First-principles data

[HSE06 on r2SCAN geometries] low-density amorphous structure of InGaZnO4 at 5.24 grams per cubic centimetre, O atom (neighbours Zn at 1.96 Å (which has 4 O), Ga at 1.97 Å (4 O), Zn at 2.12 Å (3 O), In at 2.32 Å (4 O); 3.11 Å from the defect) at an O vacancy (charge +1; the missing O was bonded to 1 In and 3 Zn; nearest metals In at 1.9 Å, Zn at 2.3 Å, Zn at 2.3 Å, Zn at 2.5 Å and Ga at 3.8 Å) (remark: a learned potential made the glass; this form is never the stable one in HSE06): s-orbital spin population in the atom's PAW sphere = 0.014 electrons, p spin population ρp inside the atom's PAW sphere = 0.080 electrons